Calculated properties

slab model of the tetragonal HfO2 (110) surface (P42/nmc, free-standing, 8 cation layers), hkl in the 3.6 × 3.6 × 5.2 Å cell setting, 2 H2O/26 Å² adsorbed on each face by r2SCAN+rVV10 (remark: not checked against measurements; it may have no barrier to the lower form; sensitive to the arrangement of H; only metastable; the k-mesh can miss a band edge) => average ionization potential of the two surfaces 5.90 eV, mean electron affinity of the two faces 0.72 eV, calculated energy band gap (counting any surface states) 5.18 eV
freestanding Hf0.5Zr0.5O2 membrane with (010) faces and 2 cation layers, derived from the centrosymmetric Pbcn polymorph, Miller indices referred to a 4.9 × 5.7 × 5.2 Å cell, alternating Hf and Zr planes, clean surface by HSE06 on r2SCAN+rVV10 geometries (remark: this method missed its lab check; it may have no barrier to the lower form; only metastable; the k-mesh can miss a band edge) => bulk-referenced ionization potential on the side with the higher vacuum level 6.44 eV, ionization energy (IE) from the bulk VBM to the lower of the two faces' vacuum levels 6.12 eV
slab model of the tetragonal ZrO2 (110) surface (P42/nmc, free-standing, 6 cation layers), symmetry-constrained bare 1×2 slab, indexed to a 3.6 × 3.6 × 5.2 Å cell by HSE06 on r2SCAN+rVV10 geometries (remark: not checked against measurements; keeps its phase only while its symmetry is held; the k-mesh can miss a band edge) => average ionization potential of the two surfaces 8.73 eV, mean electron affinity of the two faces 3.58 eV, calculated energy band gap (counting any surface states) 5.15 eV